Computed values

[HSE06 hybrid DFT] Zr₅Al (Cmmm, No. 65): ΔE_f = -0.16 eV per atom
[WC] NaAlSe₂S (Cm, No. 8): ΔE_f = -0.67 eV per atom
[r2SCAN meta-GGA] Ga₃AlAs₄ (P3m1, No. 156): ΔE_f = -0.49 eV per atom
[r2SCAN meta-GGA] IrCu₃ (Pmm2, No. 25): ΔE_f = 0.10 eV per atom
[vdW-DF-cx] Ta₂ZrVN₄ (P4mm, No. 99) (remark: not the ground state; doubtful: it includes the strain energy of another functional's geometry): ΔE_f = -1.31 eV per atom
[r2SCAN meta-GGA] Be2Sn2P3Bi (C2): ΔE_f = -0.13 eV per atom
[r2SCAN meta-GGA] Na₃TeO₄Cl (P-43m, No. 215): ΔE_f = -1.59 eV per atom
[rev-vdW-DF2] Ca₂ZnAl₃ (R-3m, No. 166): ΔE_f = -0.35 eV per atom
[MACE-MPA-0 (machine-learned potential)] Ta₈SiGe₃ (P422, No. 89): ΔE_f = -0.37 eV per atom
[PET-MAD-S 1.6 (machine-learned potential)] In₅P₄Sb (I-4, No. 82): ΔE_f = -0.32 eV per atom
[vdW-DF3-opt2] MgSc₂Ru (P4/mmm, No. 123): ΔE_f = -0.40 eV per atom
[GGA-PBEsol] InGaAl₃Sb₅ (R3m, No. 160): ΔE_f = -0.10 eV per atom
[HSE06 hybrid DFT] RbAgO2 (Pmmm): ΔE_f = -0.52 eV per atom
[GGA-PBEsol] Sn3As4 (P-43m): ΔE_f = -0.02 eV per atom
[PET-OMat-S (machine-learned potential)] Er₃Sb₂Te (P-3m1, No. 164): ΔE_f = -1.17 eV per atom
[HSE06 hybrid DFT] Ga₂AlSbTe₃ (Cm, No. 8): ΔE_f = -0.40 eV per atom